Calculated properties

r2SCAN gives AcSnRuO6 in P-31c a Bader volume averaged over Ac sites of 22.8 Å³, a Bader volume averaged over Sn sites of 10.1 Å³, a Bader volume averaged over Ru sites of 9.9 Å³ and a Bader volume averaged over O sites of 14.8 Å³.